First-principles data

According to r2SCAN, Mg$_{2}$Al [Pnma] has a volume of 20.3 A^3/atom. According to r2SCAN, Mg$_{2}$Mo$_{4}$NiRh$_{5}$ [I4/mmm] (+2% biaxial strain in the (001) plane) has a volume of 14.7 A^3/atom. At the rev-vdW-DF2 level, PbGeS3 [P-31m] shows a ΔE$_{f}$ of -0.37 eV per atom. According to r²SCAN+rVV10, Sn$_{3}$SeTe$_{2}$ [P-3m1] (on the lattice of Ge3SeTe2) has a mean NN distance of 2.929 Å and an average distance from the Sn site to its first coordination shell of 2.944 Å. According to PBEsol, In$_{2}$SiO$_{5}$ [Pnma] has a ΔE$_{f}$ of -2.08 eV per atom. At the PBEsol+U level, Li2US3 [C2/m, No. 12] shows a highest spin magnetic moment among all atomic sites of 2.164 Bohr magnetons. According to PBEsol, Mg$_{2}$Cd$_{3}$S$_{3}$Te$_{2}$ [R3m] has an incompressibility of 48 GPa. According to PBEsol, Co [Fm-3m] has a θ$_{D}$ from elastic constants of 533.0 K. As measured, it has a Debye temperature of 410 K (cubic). According to LAK, Zr$_{4}$NiGaN$_{2}$ [P-6m2] (+1.5% biaxial strain in the (0001) plane) has an electronic DOS in a window of about ±0.2 eV centered on the Fermi energy of 0.671 states/eV per atom. At the PBEsol level, In$_{3}$Ga$_{4}$AlP$_{8}$ [Pm] shows a harmonic average of the effective mass of holes over crystal directions of 0.206 m_0. At the HSE06 level, Pb3Hg2S3Te2 [I-4m2] shows a volume of 35.7 A^3/atom. At the HSE06 level, TaNbAl$_{6}$ [P4/mmm] shows an electronic DOS in a window of about ±0.4 eV centered on the Fermi energy of 0.116 states/eV per atom. According to SOGGA, YHfIr$_{2}$ [P4/mmm] (remark: without LO-TO splitting) has a top zone-centre optical mode of 198 cm-1. According to HSE06+D3(BJ), BiSbP$_{2}$Te$_{6}$ [Cm] (-1.5% biaxial strain in the (100) plane) has a calculated direct gap E$_{g}$,dir of 0.600 eV. According to HSE06, MnCl$_{2}$ [P4/nbm] has an electron effective mass of 0.76 m_0. At the PBEsol level, Rh$_{5}$Al$_{3}$ [Cmmm] (+0.5% biaxial strain in the (001) plane) shows an electronic DOS in a window of about ±0.2 eV centered on the Fermi energy of 0.641 states/eV per atom, a strain energy per atom of 0.698 meV atom⁻¹ and an average of the two in-plane principal stresses (tension taken as positive) of 1.734 GPa.